## BiZn₄K₄P₃ (space group Pmm2)
r2SCAN meta-GGA results
net spin moment: 0.00 μB/atom

## LiCaGe2 (space group Pnma)
DFT (PBEsol) results
smallest principal value of the plasma frequency tensor: 2.25 eV
maximum directional plasma frequency ω_p,max: 3.63 eV
rms Fermi velocity: 4.46 10⁵ m/s
ρλ: 27.9 10⁻¹⁶ Ω m²
(ρλ)_min (best transport axis): 17.9 10⁻¹⁶ Ω m²
resistivity–mean free path product along the least favorable axis: 44.1 10⁻¹⁶ Ω m²

## Sn₄Er₄CaTe₁₁ (space group C2/m)
r2SCAN meta-GGA results
atomic volume: 33.5 A^3/atom

## CoBaIO₆ (space group P312)
r2SCAN meta-GGA results
maximum thickness-extensional electromechanical coupling k_t²: 0.4 %
maximum longitudinal piezoelectric strain coefficient: 3.3 pC/N
maximum longitudinal piezoelectric stress coefficient: 0.29 C/m²
maximum e31,f: 0.48 C/m²
maximum longitudinal piezoelectric voltage coefficient: 35.9 mV m/N
highest thin-film figure of merit for energy harvesting (e31,f²/ε): 2.5 GPa

## CaCd2As2 (space group P-3m1)
r2SCAN meta-GGA results
density: 5.69 g/cm3
lab value: density = 5.74 g/cm³ (CaAl2Si2 type, X-ray density, X-ray diffraction)

## K₂O₂ (space group Cmce)
an independent-particle absorption spectrum (r2SCAN, shifted to HSE06's gap) results
589 nm birefringence: 0.116
refractive index at 589 nm: 1.59
calculated absorption onset relative to the band gap: 0.25 eV

## CdSiP₂ (space group Pna2₁)
an optimally tuned hybrid (PBE-based, with a spin-orbit correction) results
min. direct gap minus E_g (optimally tuned hybrid DFT): 0.11 eV

## Pb₃Hg₃Ba₅ (space group P-6m2)
DFT (PBE) results
net spin moment: 0.00 μB/atom

## Sr₃As₁₁P₃ (space group P1)
r2SCAN+rVV10 results
atomic volume: 26.4 A^3/atom

## K₂ZnN₁₂ (space group I-42m)
r2SCAN meta-GGA results
atomic volume: 17.2 A^3/atom

## ScLiS₂ (space group R-3m)
r2SCAN meta-GGA results
density: 2.69 g/cm3
ΔE vs. competing phases: -84 meV/atom
cohesive energy: 4.90 eV per atom

## beta-BiAsO₄
HSE06 hybrid DFT results
remark: without LO-TO splitting
highest phonon wavenumber at q = 0 (without LO–TO splitting): 829 cm^-1

## GaRb₂BrF₄ (space group P4/mmm)
DD-r2SCANH with spin-orbit coupling results
bandgap difference (lowest direct − fundamental, DD-r2SCANH): 0.03 eV

## orthorhombic HgO
r2SCAN+D4 results
E_f: -0.43 eV per atom
lab value: formation enthalpy = -90.46 kJ/mol (yellow, 298 K)

## In₂Ba₃N₄ (space group C2/c)
HSE06 hybrid DFT results
calculated energy band gap: 2.04 eV

## HgZn3Te4 (space group P-43m)
r2SCAN+rVV10 results
E_f: -0.43 eV per atom